Sc2MgCdAl2O8 (Pm) was studied in PBEsol (remark: doubtful), where its hole effective mass (harmonic mean over directions) equals 1.661 m0.
tetragonal ordered Al$_{0.4}$Ga$_{0.6}$P (I$\bar{4}$m2) was studied in PBEsol, where its hole effective mass (harmonic mean over directions) equals 0.249 m0.